Computed values

When amorphous Sb25Ge19Se56 is calculated with r²SCAN+rVV10 (remark: a learned potential made the glass; this method failed its lab check; its conductivities tend to be low), the Allen-Feldman thermal conductivity at 600 K is 0.162 W/(m K).
We ran r²SCAN+rVV10 on amorphous Al65Si35 oxynitride with 48% N (remark: a learned potential made the glass; this method failed its lab check; its conductivities tend to be low) and found that its Allen-Feldman thermal conductivity at 600 K is 1.77 W/(m K).
We ran r²SCAN+rVV10 on amorphous Si83Zr12La5 oxide (remark: a learned potential made the glass; this method failed its lab check; its conductivities tend to be low) and found that its Allen-Feldman thermal conductivity at 600 K is 0.948 W/(m K).
When amorphous Si42Hf32Ge26 oxide is calculated with r²SCAN+rVV10 (remark: a learned potential made the glass; the cells have voids; this method failed its lab check; its conductivities tend to be low), the Allen-Feldman thermal conductivity at 100 K is 0.324 W/(m K), the Allen-Feldman thermal conductivity at 150 K is 0.419 W/(m K), the Allen-Feldman thermal conductivity at 200 K is 0.483 W/(m K), the Allen-Feldman thermal conductivity at 250 K is 0.529 W/(m K), the Allen-Feldman thermal conductivity at 400 K is 0.612 W/(m K) and the Allen-Feldman thermal conductivity at 500 K is 0.642 W/(m K).
When amorphous As5Te50S45 is calculated with r²SCAN+rVV10 (remark: a learned potential made the glass; this method failed its lab check; its conductivities tend to be low), the Allen-Feldman thermal conductivity at 600 K is 0.140 W/(m K).
When amorphous Te0.62Ge0.38 is calculated with r²SCAN+rVV10 (remark: a learned potential made the glass; this method failed its lab check; its conductivities tend to be low), the Allen-Feldman thermal conductivity at 100 K is 0.135 W/(m K), the Allen-Feldman thermal conductivity at 150 K is 0.140 W/(m K), the Allen-Feldman thermal conductivity at 200 K is 0.142 W/(m K), the Allen-Feldman thermal conductivity at 250 K is 0.143 W/(m K), the Allen-Feldman thermal conductivity at 400 K is 0.145 W/(m K) and the Allen-Feldman thermal conductivity at 500 K is 0.145 W/(m K).
We ran r²SCAN+rVV10 on amorphous In0.64Sn0.29Ga0.07Ox (remark: a learned potential made the glass; this method failed its lab check; its conductivities tend to be low) and found that its Allen-Feldman thermal conductivity at 100 K is 0.436 W/(m K), its Allen-Feldman thermal conductivity at 150 K is 0.574 W/(m K), its Allen-Feldman thermal conductivity at 200 K is 0.670 W/(m K), its Allen-Feldman thermal conductivity at 250 K is 0.736 W/(m K), its Allen-Feldman thermal conductivity at 400 K is 0.837 W/(m K) and its Allen-Feldman thermal conductivity at 500 K is 0.866 W/(m K).
When amorphous carbon-hydrogen (53 at.% C and 47 at.% H, 1.947 g/cm3) is calculated with r²SCAN+rVV10 (remark: a learned potential made the glass; the glass is under strong stress; this method failed its lab check; its conductivities tend to be low), the Allen-Feldman thermal conductivity at 100 K is 0.379 W/(m K), the Allen-Feldman thermal conductivity at 150 K is 0.603 W/(m K), the Allen-Feldman thermal conductivity at 200 K is 0.793 W/(m K), the Allen-Feldman thermal conductivity at 250 K is 0.952 W/(m K), the Allen-Feldman thermal conductivity at 400 K is 1.29 W/(m K) and the Allen-Feldman thermal conductivity at 500 K is 1.43 W/(m K).